{"compound": "F6 Fe1 Sn2", "space_group": "P-1, No. 2", "method": "r²SCAN+U+rVV10", "net moment [μB/atom]": 0.00}
{"compound": "C11H11CaNO7", "space_group": "P-1, No. 2", "method": "r²SCAN+rVV10", "calculated least direct gap [eV]": 2.27}
{"compound": "ordered Ta0.5Nb0.5Pt", "space_group": "Cmmm, No. 65", "method": "r2SCAN", "electrons per atom (filled shells, Ta 5d)": 4.0, "band centre from the Fermi level (filled shells, Ta 5d) [eV]": -2.76, "electrons per atom (filled shells, Nb 4d)": 4.3, "band centre from the Fermi level (filled shells, Nb 4d) [eV]": -2.64, "electrons per atom (filled shells, Pt 5d)": 8.8, "band centre from the Fermi level (filled shells, Pt 5d) [eV]": -4.34}
{"compound": "CsMo(SO4)2", "space_group": "P-3", "method": "r²SCAN+U", "site moments (Mo) [μB]": 1.80}
{"compound": "B2 Dy2 Na2 O10 Te1", "space_group": "P2_1/c, No. 14", "method": "r2SCAN", "elastic constant (C46) [GPa]": 2.8}
{"compound": "C11H13CuNO6", "space_group": "P2_1, No. 4", "method": "r²SCAN+rVV10", "elastic constant (C44) [GPa]": 10.5, "elastic constant (C55) [GPa]": 7.9, "elastic constant (C66) [GPa]": 9.7, "elastic constant (C15) [GPa]": 0.5, "elastic constant (C25) [GPa]": 1.3, "elastic constant (C35) [GPa]": 1.3}
{"compound": "C6H8O6U", "space_group": "P-1", "method": "r²SCAN+rVV10 shifted to the HSE06 gap", "refractive index at 589 nm (at 55° from c)": 1.66, "refractive index at 589 nm (at 40° from b)": 1.68, "refractive index at 589 nm (at 36° from c)": 1.76}
{"compound": "MnW(PO4)2", "space_group": "P21/m", "method": "r²SCAN+U", "shear modulus [GPa]": 32.7, "Young's modulus [GPa]": 81.2, "Poisson ratio": 0.24, "density [g/cm³]": 4.85, "hydrostatic bulk modulus [GPa]": 50.2, "universal anisotropy index": 1.0}
{"compound": "UIrGe", "space_group": "Pnma", "method": "r2SCAN", "states at the Fermi level per eV per atom of its element (U 6d)": 0.22, "states at the Fermi level per eV per atom of its element (U 5f)": 0.81, "states at the Fermi level per eV per atom of its element (Ir 5d)": 0.20, "states at the Fermi level per eV per atom of its element (Ge 4s)": 0.012, "states at the Fermi level per eV per atom of its element (Ge 4p)": 0.17}
{"compound": "LaCuMg2S4", "space_group": "Cmcm", "method": "HSE06", "calculated band gap [eV]": 2.03}
{"compound": "LaNi5As2", "space_group": "Immm", "method": "r2SCAN", "shear modulus [GPa]": 52.3, "Young's modulus [GPa]": 140, "Poisson ratio": 0.34, "density [g/cm³]": 8.27, "hydrostatic bulk modulus [GPa]": 140, "universal anisotropy index": 0.77}
{"compound": "KCaLaCl6", "space_group": "P-31c", "method": "r²SCAN+rVV10", "volume [Å³/atom]": 31.9}
{"compound": "Br5 In1 Rb4", "space_group": "I4, No. 79", "method": "r²SCAN+rVV10", "electrons per atom (filled shells, Rb 4p)": 6.0, "band centre from the valence band top (filled shells, Rb 4p) [eV]": -10.25, "electrons per atom (filled shells, In 5s)": 1.9, "band centre from the valence band top (filled shells, In 5s) [eV]": -2.45, "electrons per atom (filled shells, In 5p)": 0.9, "electrons per atom (filled shells, Br 4p)": 5.7}
{"compound": "Cu4 Ga2 La3", "space_group": "C2/m, No. 12", "method": "r2SCAN", "mean Bader charge (La) [e]": 1.38, "mean Bader charge (Cu) [e]": -0.73, "mean Bader charge (Ga) [e]": -0.61}
{"compound": "Ag1 La3 Zn8", "space_group": "R3m, No. 160", "method": "r2SCAN", "width of hyperbolic range [eV]": 0.00, "mean interband ε2 from 800 to 2500 nm": 63}
{"compound": "Al3 Zn1 Zr2", "space_group": "P6_3/mmc, No. 194", "method": "r2SCAN", "absorption of a small sphere in water (400 to 700 nm) [μm²/μm³]": 12, "absorption of a small sphere in water (700 to 1350 nm) [μm²/μm³]": 4.2}
{"compound": "B4 Cr2 V1 W3", "space_group": "Amm2, No. 38", "method": "r2SCAN", "elastic constant (C44) [GPa]": 235, "elastic constant (C55) [GPa]": 256, "elastic constant (C66) [GPa]": 262}
{"compound": "B2 La3 Pd9 Pt1", "space_group": "P-3m1, No. 164", "method": "r2SCAN", "field gradient Vzz (B) [×10²¹ V/m²]": -0.27, "field gradient's asymmetry (B)": 0.00, "quadrupole coupling size (B) [MHz]": 0.270, "highest NQR line (B) [MHz]": 0.135}
{"compound": "As1 C1 Cu1 Na3 O7", "space_group": "P2_1/m, No. 11", "method": "r²SCAN+U", "energy of formation [eV/atom]": -1.73}
{"compound": "Ga1 Ni3", "space_group": "I4/mmm, No. 139", "method": "r2SCAN", "volume [Å³/atom]": 11.1}
{"compound": "Cs2 Hg1 S8 Sn3", "space_group": "P2_12_12_1, No. 19", "method": "r²SCAN+rVV10", "distance to the next valence band [eV]": 0.00}
{"compound": "A15 Ta3Au", "method": "r2SCAN", "unscreened plasma energy of free electrons [eV]": 4.03, "lowest plasmon [eV]": 17.86, "plasmonic quality −ε1/ε2 at 633 nm": 0.04, "sunlight absorbed by an opaque piece [%]": 36, "daylight through a 10 nm film [%]": 14, "mean interband ε2 from 800 to 2500 nm": 53}
{"compound": "Ga1 Ge6 Sr2", "space_group": "C2/m, No. 12", "method": "r2SCAN", "plasma frequency [eV]": 2.61, "rms Fermi velocity [×10⁵ m/s]": 5.74, "resistivity times mean free path [×10⁻¹⁶ Ω m²]": 44.1, "lowest plasma frequency [eV]": 1.40, "highest plasma frequency [eV]": 3.52, "resistivity times mean free path along best axis [×10⁻¹⁶ Ω m²]": 26.5}
{"compound": "As3 Ca2 Pd3", "space_group": "Immm, No. 71", "method": "r2SCAN", "nearest neighbours (Pd–As) [Å]": 2.42, "nearest neighbours (As–As) [Å]": 2.47, "nearest neighbours (Ca–As) [Å]": 3.15, "nearest neighbours (Ca–Pd) [Å]": 3.15}